DFT-r2SCAN predicts that Sr_Th in Sc3ThAs4 (space group No. 221) (substituted fraction x = 1/4) has a lattice parameter along the a axis of 5.685 Å, an average bond length at the dopant site (6 nearest neighbors) of 2.857 Å and a ΔV_atom/V_atom of 0.260 %.
PET-MAD-S 1.6 (machine-learned potential) predicts that AuAgLi7N3 (space group No. 160) has a maximum phonon frequency at Γ (simulation cell) of 746.6 cm⁻¹.
rev-vdW-DF2 gives the (110) surface of Ti (space group Fm-3m) (7.2 Å film) a work function Φ of 3.38 eV. When Ti (P63/mmc) is measured, the work function is 4.1 eV (approximate value, photoelectric threshold).
r²SCAN+rVV10 gives α-SnO (space group P4/nmm) a D(E) averaged from about 0.2 eV below to about 0.2 eV above EF of 0.037 states/eV per atom.
DFT-PBEsol gives Ga2InAl3P2Sb4 (space group No. 5) (remark: doubtful: the gap is so narrow that the bands may be inverted) a hole conductivity effective mass (directional harmonic mean) of 0.108 mₑ.
SCAN gives C_i× in ordered Sn0.125Si0.875C (space group No. 6) (32-atom supercell) a total magnetic moment per cell of 1.969 Bohr magnetons and a highest spin moment of any atom of 0.416 Bohr magnetons.
DFT-PBEsol predicts that a (001) slab of NiSbS (space group No. 198) (8.8 Å slab) has a D(E) averaged from about 0.2 eV below to about 0.2 eV above EF of 0.444 states/eV per atom.
DFT-HSE06 predicts that a (10-10) slab of wurtzite AlP (space group No. 186) (10.0 Å slab) has a calculated bandgap of 2.57 eV. Experiment gives bulk AlP (phase not stated) a band gap of 2.45 eV (approximate).